Simulation summary

GaAs, Co_i center, charge +1, spin 1, about Td symmetry, nucleus: Co with 4 Ga at 2.57 Å and 6 As at 2.83 Å, part of the defect and with the most spin
functional: r2SCAN on HSE06 geometries
remark: not checked against measurements
quadrupole coupling eQVzz/h of ⁵⁹Co: 0.00 MHz

Ge, Co_Ge center, at the measured lattice, charge -2, spin 3/2, about Td symmetry, nucleus: Co with 4 Ge at 2.35 to 2.36 Å, part of the defect and with the most spin
functional: PBEsol on HSE06 geometries
remark: not checked against measurements
quadrupole coupling eQVzz/h of ⁵⁹Co: 0.00 MHz

Si, Co_i-Ga_Si complex, charge 0, spin 1, about C3v symmetry, nucleus: Co with 1 Ga at 2.43 Å and 9 Si at 2.45 to 2.76 Å, part of the defect and with the most spin
functional: DD-PBE0 on HSE06 geometries
remark: not checked against measurements
quadrupole coupling eQVzz/h of ⁵⁹Co: 13.6 MHz